Simulation summary

According to r2SCAN+D3(BJ), Cs2ReFBr5 [I4mm, no. 107] (remark: not the ground state) has a magnetization M of 0.33 μB per atom.
At the sX-LDA level, a neutral S interstitial in Hg2Zn4S3Se3 [P1] (24-atom cell) shows a computed maximum bandgap in the neighbourhood of the Fermi energy of 1.236 eV and a computed highest occupied to lowest unoccupied eigenvalue gap of 1.236 eV.
At the DFT-HSE06 level, the (10-10) surface plane of PdCu3 intermetallic [P63/mmc, no. 194] (9.0 Å film) shows a computed band gap Eg of 0.00 eV. In experiments on bulk PdCu3 (Fm-3m), the band gap is 0 eV (a metal, no gap).
At the DFT-PBEsol level, CuHfNS(11-20) [R-3m, no. 166] (7.2 Å film) shows an ionisation energy of 5.17 eV.
According to HISS+SOC, the (11-20) surface plane of LaIrNi2 intermetallic [R3m, no. 160] (8.4 Å film) has a density of states within about 0.2 eV of the Fermi energy of 0.323 states/eV per atom.
At the SOGGA level, the (110) surface of Ti3Mo [Imma] (9.0 Å film) shows a work function φ of 4.41 eV.
At the GAM level, the (100) surface plane of AuAg8 intermetallic [I4/mmm, no. 139] (12.9 Å film) shows a work function φ of 3.96 eV.
According to DFT-PBEsol, the (10-11) surface plane of MgBe2N2 (magnesium beryllium nitride) [P-3m1, no. 164] (6.8 Å film) has an electron affinity (EA) of 1.36 eV.
At the DFT-PBEsol level, Ba6O5F [C2/m, no. 12] shows a wavenumber of the lowest-lying optical phonon at the Brillouin zone centre (negative if imaginary) of 69.38 cm-1.
At the DFT-HSE06 level, the (001) surface of V11Fe [Immm] (12.4 Å film) shows a density of states within about 0.2 eV of the Fermi energy of 0.857 states/eV per atom.
At the DFT-PBEsol level, BaCo2P2O8 [R-3, no. 148] shows a density of states within about 0.4 eV of the Fermi energy of 0.310 states/eV per atom, a degree of spin polarisation around EF of -99.85 % and a maximum atom-resolved spin moment of 2.569 μB.
At the DFT-r2SCAN level, Zr_Nb in NbWCo4 intermetallic [P-3m1, no. 164] (1 in 6) shows a density of states within about 0.4 eV of the Fermi energy of 1.421 states/eV per atom.
According to rev-vdW-DF2, As2SSe2 [C2/m, no. 12] has a strong-absorption edge at α = 10 × 10⁴ cm⁻¹ of 1.080 eV, a reflectance at 589 nm of 62.19 %, an index of refraction at 589 nm of 6.129, an extinction coefficient at 589 nm of 3.745, an index of refraction at 193 nm of 0.828 and an extinction coefficient at 193 nm of 1.427. Experiment gives As2SSe2 (amorphous) a refractive index of 2.7 (at 1550 nm).
According to DFT-PBEsol, the (11-20) surface plane of Mg2NiO3 (magnesium nickel oxide) [P-3m1, no. 164] (8.9 Å film) has a surface energy γ of 2.12 J/m^2.
At the HSE12 level, SrO2 (strontium oxide) [Cmcm, no. 63] shows a computed smallest direct gap of 5.352 eV.
At the DFT-r2SCAN level, a (001) thin film of CuSn2 intermetallic (about 12 Å thick) shows a density of states within about 0.2 eV of the Fermi energy of 0.476 states/eV per atom.
At the DFT-PBEsol level, the (111) surface plane of MgGa3 intermetallic [Pm-3m, no. 221] (7.2 Å film) (remark: doubtful: the k-mesh, or the interpolation on it, may be too coarse) shows a density of states within about 0.2 eV of the Fermi energy of 0.503 states/eV per atom.
At the PET-OMat-S (machine-learned potential) level, the (100) surface plane of Ti6CoCu intermetallic [I4/mmm, no. 139] (6.3 Å film) shows a surface energy γ of 1.62 J/m^2.
At the DFT-r2SCAN level, the (101) surface of Ba3Mg2 [P4/mmm] (8.4 Å film) shows a surface energy γ of 0.47 J/m^2.
At the vdW-DF2 level, In2Ga3As3Sb2(010) [Cm, no. 8] (6.4 Å film) (remark: doubtful: it includes the strain energy of another functional's geometry) shows a surface energy γ of 0.41 J/m^2.
At the DFT-r2SCAN level, In4PAs3(11-20) [R-3m, no. 166] (7.9 Å film) shows a work function φ of 4.85 eV.
According to DFT-PBEsol, the (11-20) surface plane of KScSe2 (potassium scandium selenide) [P-3m1, no. 164] (13.7 Å film) has a computed band gap Eg of 1.37 eV.
According to DFT-r2SCAN, Y4HfC4N [I4/m, no. 87] has a cell volume per atom of 15.2 Å³ per atom.
According to PET-OMAD-S (machine-learned potential), V_Zr^0 in Zr2Pd9Cu intermetallic [P4/mmm, no. 123] (24-atom cell, from the pure elements) has an E_form of 5.11 eV.
At the SevenNet-l3i5 (machine-learned potential) level, Sb substituting for Sn (site 2 of 2) in SnGeO4 [Pmmm] (1 in 6) shows a substitution energy of 0.96 eV.
At the DFT-PBEsol level, the (110) surface plane of RbScO2 (rubidium scandium oxide) [I-42d, no. 122] (8.4 Å film) shows a surface energy γ of 0.99 J/m^2.
According to rigid-ion Morse (force field), the (10-10) surface plane of Sc2Zn2O5 (scandium zinc oxide) [P-3m1, no. 164] (8.3 Å film) has a surface energy γ of 1.07 J/m^2.
At the DFT (LDA) level, HgZn2O3 (mercury zinc oxide) [Fdd2, no. 43] (remark: doubtful: it includes the strain energy of another functional's geometry) shows a formation enthalpy of -1.30 eV per atom.
According to DFT-HSE06, ScTi3Co2Ni6 intermetallic [Cm, no. 8] (remark: doubtful: a missing or small moment may come from starting with too little spin, or none) has a density of states within about 0.4 eV of the Fermi energy of 0.618 states/eV per atom.
At the WC level, Al_Cd in Cu2CdO4 (copper cadmium oxide) [I41/a, no. 88] (1 in 4) (remark: doubtful: it includes the strain energy of another functional's geometry) shows a substitution energy of -3.52 eV.
At the AM05 level, YScS3 (yttrium scandium sulfide) [Cmcm, no. 63] (remark: doubtful: it includes the strain energy of another functional's geometry) shows a formation enthalpy of -2.09 eV per atom.
At the r2SCAN-L level, V_Rh^0 in RhPt2Zn4 intermetallic [I4/mmm, no. 139] (28-atom cell) shows a density of states within about 0.4 eV of the Fermi energy of 0.347 states/eV per atom.